First-principles data

Task: estimate the LAK ΔSCF on r²SCAN geometries result for an O atom (neighbours In at 2.06 Å (which has 5 O), In at 2.08 Å (5 O), In at 2.36 Å (6 O), In at 2.51 Å (6 O)) in amorphous In-Zn oxide (In:Zn = 1:1) (defect-free, quenched sample 5) (remark: not checked against measurements; a learned potential made the glass).
Answer: O 1s XPS binding energy shift vs. the mean over O atoms in the defect-free film -0.16 eV

Task: estimate the DD-r²SCAN result for the C–B complex (C_Si–B_Si) in beta-Si3N4 (net spin 2 μB at charge +1 and 1 μB at charge 0, in a metastable form at charge 0).
Answer: trap level Et − Ev (+/0) 1.41 eV and trap depth Ec − Et (+/0) 5.54 eV

Task: estimate the RPBE//rev-vdW-DF2 result for single I atom adsorbed on Ru(0001) with 1.3 preadsorbed C6H5CH2CH3 per nm² (1.59 nm² cell, PhEt: ethylbenzene) (remark: the same calculation in rev-vdW-DF2 missed its lab check on clean surfaces).
Answer: adsorption energy E_ads (negative = bound) -2.80 eV

Task: estimate the r²SCAN on r²SCAN+rVV10 geometries result for 2H-phase WSe2 (P63/mmc) with 2.08% P-for-Se substitution (dopant concentration 6.7×10²⁰ cm⁻³) (bulk layered crystal, periodic array of neutral dopants, at the undoped r2SCAN+rVV10 lattice, no spin-orbit coupling) (remark: not checked against measurements).
Answer: distance of the Fermi level below the top of the valence band when as many holes are added to the undoped host's rigid bands 0.294 eV and DOS(EF) of the pristine host under equivalent rigid-band hole doping 5.3e+21 per eV per cm³

Task: estimate the HSE06 ΔSCF on r²SCAN+rVV10 geometries result for a C atom (in C4H10Ga; bonded to 3 H and C; one of 2 alike) of reacted GaEt3 (split into C4H10Ga (on Ge) and C2H5 (on Si)) on clean Si0.5Ge0.5(100)-p(2×2) with buckled dimers (coverage 0.82 per nm²) (remark: its lab check passed, but had no case like this; one random arrangement of the alloy; other products may be lower).
Answer: EB(C 1s) (adsorbate-free surface E_vac = 0, calibrated to one experimental line) 289.49 eV

Q: What does HSE06 give for the Mg–Cu complex (Mg_Zn–Cu_Zn) in wurtzite ZnO (charge 0, spin 1/2, about C1 symmetry, nucleus: O with 1 Cu at 1.89 Å and 3 Zn at 1.99 Å, 1.89 Å from the atom with the most spin)?
A: The ¹⁷O A_iso is -39.4 MHz, the anisotropic ¹⁷O hyperfine coupling constant b (A∥ = a + 2b) is -17.0 MHz, the oxygen-17 quadrupole coupling constant (QCC) is -1.83 MHz, the asymmetry parameter of the electric-field-gradient (EFG) tensor is 0.04, the net unpaired spin inside the atomic Voronoi polyhedron is 0.096 electrons and the s-orbital spin population in the atom's PAW sphere is 0.005 electrons.

Task: estimate the rev-vdW-DF2//r²SCAN+rVV10 result for the reaction HF(g) → HF(surface, split or whole) on GaN(10-10), with one NH2 on each top Ga and one H on each top N, after adsorbing 8.1 HF per nm² (0.99 nm² cell) (remark: not checked against measurements).
Answer: integral reaction energy at this coverage, averaged from zero coverage -1.25 eV and coverage-averaged reaction energy, 6.1 nm⁻² → this coverage -1.09 eV

Q: What does HSE06 give for N-on-O substitutional defect near the amorphous HfO2/amorphous InGa3Zn2O8 heterointerface (5.5 Å into the amorphous HfO2 from interface 1, at a site bonded to 4 Hf) (remark: one site in one model; includes a wider rearrangement of the stack; this method missed its lab check)?
A: The +2/-1 trap level above the valence band edge of amorphous InGa3Zn2O8 is 2.66 eV, the EC − Et (+2/-1, a-InGa3Zn2O8) is 0.20 eV, the +2/-1 trap level above the valence band edge of amorphous HfO2 is 2.14 eV and the EC − Et (+2/-1, a-HfO2) is 3.42 eV.

Task: estimate the r²SCAN on HSE06 geometries result for substitutional Pd on the Al site (Pd_Al) in sapphire (Al2O3) (charge -1, spin 1, about C3 symmetry, nucleus: O with 4 Al at 1.85 to 1.99 Å, 4.77 Å from the atom with the most spin, mean of 3 alike).
Answer: oxygen-17 quadrupole coupling constant (QCC) 2.67 MHz and net unpaired spin inside the atomic Voronoi polyhedron 0.006 electrons

Q: What does rev-vdW-DF2 give for Al(dmap) adsorbed on Al-terminated NiAl(100) (dmap: 1-dimethylamino-2-propoxide) (remark: this method missed its lab check)?
A: The ΔE_form, energy zero set by solid Al and CH4, H2O, NH3 and H2 gases is 1.63 eV.

Task: estimate the optB88-vdW//rev-vdW-DF2 result for CH2CHCCH adsorbed on Al-terminated Ni2Al3(10-11) (remark: the same calculation in rev-vdW-DF2 missed its lab check).
Answer: adsorption energy E_ads (negative = bound) -3.65 eV and reaction energy of formation from gaseous CH4 and gaseous H2 3.15 eV

Task: estimate the RPBE on rescaled r²SCAN geometries result for an unsupported 0.69-nm-thick nanosheet with (100) faces, made of NbAs (I41md) (4 atomic layers, with 2.4 Cl atoms/nm² adsorbed in an ordered layer on the top face, 300 K, current along [001]) (remark: not checked against measurements; a slightly lower magnetic state may exist; for the clean film: a slightly lower magnetic state may exist).
Answer: ballistic conductance ratio G/G_clean (same crystallographic direction) 0.666

Task: estimate the HSE06 on r²SCAN geometries result for an O atom (bonded to 2 Ga and 1 Zn; 3.04 Å from the defect) at an O vacancy with one H 2.1 Å away (charge -1; as H on metal; the missing O was bonded to 3 Ga; the metals nearest to the vacant site are Ga at 1.5 Å, Ga at 1.7 Å, Ga at 2.5 Å, Ga at 3.5 Å and Zn at 3.5 Å) in amorphous Ga-Zn-O with Ga:Zn = 5:1 (remark: such values missed their lab check; a learned potential made the glass; metals trap two of the electrons).
Answer: ¹⁷O quadrupolar coupling constant C_Q 4.77 MHz

Task: estimate the rev-vdW-DF2 result for the band of the rock of CH3 bonded to three Mo (the lower in wavenumber of 2 such; one mode per cell) at the reacting site after the step OMe* → O* + CH3* (earlier: OMe is adsorbed alone) on uncovered (110) face of molybdenum (1.1 nm² cell) (remark: not checked against measurements; the product may have lower forms).
Answer: IR intensity per cell with the field normal to the surface 0.1 km/mol

Task: estimate the r²SCAN result for an O atom (of a hydroxyl; neighbours In at 2.12 Å (which has 5 O), In at 2.19 Å (6 O); H at 0.988 Å; 0.99 Å from the defect) at interstitial H (charge +1; as a hydroxyl; nearest metals In at 2.5 Å, In at 2.6 Å, In at 2.7 Å, In at 2.8 Å and In at 3.0 Å) in non-crystalline In2O3 (remark: not checked against measurements; a learned potential made the glass; without the cell's charged background, about 0.2 eV higher per unit of positive charge; with the core hole its sign may differ).
Answer: ΔEB(O 1s, initial state) with respect to the pristine-film O average 0.63 eV and O 1s binding energy shift without final-state effects, relative to the same atom in the absence of the defect 1.40 eV

Task: estimate the binary-encounter-Bethe (BEB) theory on G0W0 levels//ωB97X-D3(BJ) result for gaseous ZrMe3 (name: trimethylzirconium) (remark: not checked against measurements).
Answer: maximum total electron-impact ionization cross section 16.5 Å² and electron energy at the peak of the ionisation cross section 65 eV

Task: estimate the r²SCAN+rVV10 result for a shorted capacitor of wurtzite AlN (0001) between Ti-ended TiN(111) electrodes (8 cation planes thick, rock-salt TiN strained to fit the film, abrupt single-domain model, with 1/3 N removed for each outermost cation at its top interface, polarized away from the top interface) (remark: not checked against measurements; sensitive to spin in the reference capacitor).
Answer: top-interface n-type SBH change from its stoichiometric value -0.92 eV

Q: What does GGA-PBEsol give for Au migration by the vacancy mechanism in W (Im-3m) (path: the lowest for long-range travel, on W's site, paired with a vacancy of W)?
A: The migration barrier Em is 1.84 eV.

Q: What does LC-ωPBE-D3(BJ)/SMD//B3LYP-D4 with no outer waters give for the aqueous conversion of [Hf(C2H4NO2)(C2H5NO2)(OH)(H2O)3]²⁺ (pentagonal bipyramidal, singlet, ligand bound by 1 amine N and 2 carboxyl O, protonated at amine N) to [Hf(C2H5NO2)2(OH)2(H2O)2]²⁺ (pentagonal bipyramidal, singlet, ligand bound by 3 carboxyl O, protonated at amine N ×2) (balanced by liquid water; ligand, in any protonation state: glycinate) (remark: not checked against measurements)?
A: The ΔG° at 25 °C is 1.4 kJ/mol.

Task: estimate the GGA-PBEsol result for a single Co adatom on Pt(111) under 1.5% of biaxial tension.
Answer: d_min(adatom–Pt) at the saddle point of the lowest-energy hopping path 2.31 Å, saddle-point height over the outermost atom of the clean surface, lowest-energy hopping path 1.63 Å, atoms-in-molecules (AIM) charge at the saddle point of the minimum-barrier hop 0.51 e and unsigned Hirshfeld spin moment of the adatom in the transition state for the easiest hop 2.25 μ_B

Q: What does HSE06 (relaxed in HSE06) give for interstitial O in amorphous Ga-Zn oxide (Ga:Zn = 1:2) (at a site where it rests at charge 0 as a peroxide ion, with O bonded to Ga at 1.97 Å, Zn at 2.29 Å, and O bonded to Zn at 2.05 Å, Ga at 2.11 Å, Zn at 2.21 Å) (remark: a learned potential made the glass; not checked against measurements, and a related check on crystals missed; one site in one model)?
A: The trap depth Ec − Et (0/-) is 0.78 eV, the trap depth Ec − Et (-/2-) is 1.46 eV, the trap level Et − Ev (0/2-) is 1.70 eV, the trap level Et − Ev (0/-) is 2.03 eV and the trap level Et − Ev (-/2-) is 1.36 eV.

Task: estimate the rev-vdW-DF2 result for the band of the O-H stretch of OH bonded to Ir and Si (one mode per cell) at the reacting site after the step O-H* + Ir(EtCp)(cod) → O-Ir(cod)* + EtCpH (cod = 1,5-cyclooctadiene) on low-cristobalite SiO2(101) (single-silanol coverage: 4.9 nm⁻²) (1.6 nm² cell) (remark: not checked against measurements; the product may have lower forms).
Answer: IR intensity per cell with the field normal to the surface 16 km/mol

Q: What does rev-vdW-DF2 give for Ir(acac)(CO)2 adsorbed on Ir(211) precovered with 6.6 CH3 per nm² (1.82 nm² cell, acac: acetylacetonate)?
A: The maximum Ir-C bond length within the adsorbate is 2.04 Å.

Task: estimate the r²SCAN+rVV10 result for the band of the antisymmetric Hf-O stretch of O bonded to three Hf (the highest in wavenumber of 3 such; one mode per cell) at the reacting site before the step O-H* + (O)2HfCl2* → (O)3HfCl* + HCl (earlier: HfCl4 binds at O-H and loses Cl as HCl, then the grafted group loses Cl as HCl to another O-H; one surface proton had also moved) on hydroxylated (001)-oriented monoclinic HfO2 surface with 7.6 × 10¹⁴ bridging OH/cm² (1.1 nm² cell) (remark: such values missed their lab check in r2SCAN+rVV10).
Answer: harmonic frequency 749 cm⁻¹ and vibrational wavenumber in the harmonic approximation with hydrogen exchanged for deuterium 746 cm⁻¹

Q: What does r²SCAN give for TiN (Fm-3m) (in biaxial tension in (110), equal strains in the plane, free along its normal) (remark: run without spin, though a magnetic state lies lower at the highest stress; past the first instability in r2SCAN)?
A: The εzz at εxx = εyy = 8% is -3.8 %.

Task: estimate the r²SCAN ΔSCF on HSE06 geometries result for an Al atom (bonded to 4 O at 1.74 to 1.80 Å; 4.0 Å from the defect's centre; 4.9 Å into the amorphous Al2O3 from the interface) at an O vacancy with added H (charge +3; 4.7 Å into the amorphous Al2O3 from the interface) in a stack of amorphous Al2O3 on amorphous In3GaZn2O8 (remark: atoms' shifts narrowly missed their lab check; one small model of the interface; includes a wider rearrangement of the stack; atoms move off their sites; the passivant doesn't stay bonded at the defect; the frozen core made Al's shifts 12% off in test molecules).
Answer: defect-induced shift in the Al 2p binding energy of the same atom 1.24 eV

Q: What does LAK on r²SCAN geometries give for an O atom (bonded to 3 In and 1 Ga at 1.87 to 2.41 Å) in non-crystalline In–Ga–Zn oxide with [In]:[Ga]:[Zn] = 2:3:1 (defect-free, quenched sample 5) (remark: such values missed their lab check; a learned potential made the glass)?
A: The ¹⁷O quadrupolar coupling constant C_Q is 3.62 MHz.

Q: What does r²SCAN on HSE06 geometries give for Ni on Zr's site in monoclinic ZrO2 (P21/c) (charge -1, spin 1/2, about C1 symmetry, nucleus: O with 1 Ni at 2.00 Å and 3 Zr at 2.18 to 2.30 Å, 2.0 Å from the atom with the most spin)?
A: The oxygen-17 quadrupole coupling constant (QCC) is -4.04 MHz and the net unpaired spin inside the atomic Voronoi polyhedron is -0.033 electrons.

Task: estimate the r²SCAN result for N on O's site in Si2N2O (Cmc21) (charge 0, Cs symmetry).
Answer: average N–Si bond length over 2 bonds to the defect N 1.690 Å and total spin moment m_spin 1 μ_B

Task: estimate the ωB97M-V/SMD//B3LYP-D4 result for aqueous Si–Si hydrolysis of the silicon model cluster SiH2(SiH3)–SiH3 (6 further explicit waters, in pure water, direct path with no adduct) (remark: this method missed its lab check; in ωB97M-V/SMD it lies below a neighboring minimum, so is no barrier from that side).
Answer: Gibbs free energy of the second transition state (H transfer) relative to the separated reactants at 25 °C 113.4 kJ/mol

Q: What does HSE06 ΔSCF give for an N atom (bonded to 3 Si at 1.73 to 1.75 Å; 4.4 Å from the defect's centre; 1.0 Å into the 4H-SiC from the interface) at interstitial H (charge -1; 2.4 Å into the amorphous SiO2 from the interface) in a stack of model of the nitrided SiO2–4H-SiC(11-20) interface (remark: atoms' shifts narrowly missed their lab check; one small model of the interface)?
A: The N 1s core-electron binding energy (CEBE) from the 4H-SiC VBM, with one-line calibration to experiment is 395.53 eV.

Q: What does r²SCAN give for Ti substituted on the Al sublattice at the Al-terminated θ-CuAl2(001) ‖ O-terminated α-quartz SiO2(0001) coincidence interface (substituting on the most open Al site, one solute atom per 1.08 nm², matched at 3:5 surface cells, rotated by 15°, SiO2 strained by 3.5% and -0.4%) (remark: not checked against measurements; an idealized interface, with no sites tried inside the SiO2; the partner has distorted)?
A: The impurity segregation energy with respect to a substitutional lattice site in bulk CuAl2 (negative if bound) is 0.27 eV.